Calculated properties

We ran PBEsol on GeHf2N8Si3 (Pm) and found that its mean nearest-neighbour (NN) distance of hafnium for a coordination number of 4 is 2.016 Å.